DFT results

- melt-quenched amorphous Nb0.76Ti0.24O2.38: r2SCAN+rVV10 (remark: a learned potential made the glass) mean Z*_Nb 6.33 e, mean Z*_O -2.57 e, mean Z*_Ti 5.40 e
- melt-quenched amorphous Nb–O (28.6 at.% Nb and 71.4 at.% O), Si atom occupying a Nb site (SiNb), mean across sites: DFT-HSE06 (remark: this method failed its lab check; a learned potential made the glass) transition level ε(0/1-) measured from the VBM 1.09 eV, transition level ε(0/1-) measured down from the CBM 3.22 eV
- amorphous Ge13Te87: r2SCAN+rVV10 (remark: a learned potential made the glass) dens. 5.57 g cm⁻³
- melt-quenched amorphous Hf–Si–N–O (18.2 at.% Hf, 18.2 at.% Si, 18.2 at.% N and 45.5 at.% O), W atom occupying a Hf site (WHf), site-averaged value, E_F = E_v, elemental references W (A2, bcc) and Hf (A3, hcp): DFT-r2SCAN (remark: the same calculation in HSE06 failed its lab check in oxides; a learned potential made the glass) formation energy in charge state +2 2.17 eV, formation energy in charge state +1 3.68 eV, formation energy in charge state 0 5.84 eV, formation energy in charge state -1 8.85 eV
- amorphous As29Ge28Se43: r2SCAN+rVV10 (remark: a learned potential made the glass) harmonic specific heat at 100 K 0.219 J/g·K, harmonic specific heat at 150 K 0.267 J/g·K, harmonic specific heat at 200 K 0.290 J/g·K, harmonic specific heat at 250 K 0.303 J/g·K, harmonic specific heat at 300 K 0.310 J/g·K, harmonic specific heat at 400 K 0.318 J/g·K
- amorphous As19Ge11Se70: r2SCAN+rVV10 (remark: a learned potential made the glass) harmonic specific heat at 500 K 0.315 J/g·K, harmonic specific heat at 600 K 0.317 J/g·K
- melt-quenched amorphous Ga0.41In0.32Zn0.27O1.36: r2SCAN+rVV10 (remark: a learned potential made the glass; this method failed its lab check; its conductivities tend to be low) 100 K thermal conductivity by the Allen-Feldman (AF) method 0.445 W m-1 K-1, 150 K thermal conductivity by the Allen-Feldman (AF) method 0.571 W m-1 K-1, 200 K thermal conductivity by the Allen-Feldman (AF) method 0.655 W m-1 K-1, 250 K thermal conductivity by the Allen-Feldman (AF) method 0.713 W m-1 K-1, 400 K thermal conductivity by the Allen-Feldman (AF) method 0.801 W m-1 K-1, 500 K thermal conductivity by the Allen-Feldman (AF) method 0.828 W m-1 K-1
- amorphous Al63Li27B10 oxide: r2SCAN+rVV10 (remark: a learned potential made the glass) mass density ρ_m 2.732 g cm⁻³, Young's modulus (Y) 118.384 GPa, cation coordination number (mean) 4.157, average bond length 1.818 Å, energy of formation -2.985 eV/atom
- melt-quenched amorphous Sn0.12Ge0.25Te0.63: r2SCAN+rVV10 (remark: a learned potential made the glass) dens. 5.65 g cm⁻³
- melt-quenched amorphous In0.44Zn0.37Si0.19O1.41: r2SCAN+rVV10 (remark: a learned potential made the glass) mass density ρ_m 5.579 g cm⁻³, Young's modulus (Y) 92.826 GPa, cation coordination number (mean) 4.817, average bond length 2.021 Å, energy of formation -1.991 eV/atom
- melt-quenched amorphous La–O (40 at.% La and 60 at.% O), H interstitial (H_i), mean of the individual site values, E_F at the valence band top, Δμ = 0 relative to the H2 molecule: DFT-HSE06 (remark: this method failed its lab check; a learned potential made the glass) formation energy in charge state +1 -3.25 eV, formation energy in charge state 0 0.95 eV, formation energy in charge state -1 3.27 eV
- melt-quenched amorphous Si–O (33.3 at.% Si and 66.7 at.% O), As atom occupying an O site (AsO), mean across sites: DFT-HSE06 (remark: this method failed its lab check; a learned potential made the glass; HSE06 spreads holes too much in silica) effective correlation energy U for charge state 0 2.36 eV